Computed values

When a Ge dangling bond back-bonded to three Ge atoms near the GeO2/Ge(001) interface (0.9 Å into the Ge from interface 1, total charge 0, reaction: Ge-F + H2O → Ge-OH + HF) is calculated with HISS (remark: one path at one site in one model; an end point may not be fully relaxed; not checked against measurements), the reaction energy (negative = exothermic) is 0.12 eV. We ran LC-ωPBE on the (Ge)(O)(Si)Si dangling-bond center, with the DB on the central Si, near the SiO2/Si0.5Ge0.5(001) interface (Si0.5Ge0.5 coherently strained to Si) (0.7 Å into the Si0.5Ge0.5 from interface 2, total charge 0, reaction: Si• + HF → Si-F + H) (remark: one path at one site in one model; the released atom ends up bonded, not free; an end point may not be fully relaxed; the path dips below its start; the path dips below its end; not checked against measurements) and found that its reaction energy (negative = exothermic) is -0.84 eV. We ran r2SCAN on a regular Si-N bond in the near-interface region between nitrided SiO2 and the polar faces of 4H-SiC (0.3 Å into the amorphous SiO2 from interface 1, the Si face, (0001), of 4H-SiC against nitrided SiO2, total charge 0, reaction: Si-N + NH3 → Si-NH2 + H-N) (remark: one path at one site in one model; not checked against measurements) and found that its reaction energy (negative = exothermic) is 2.20 eV.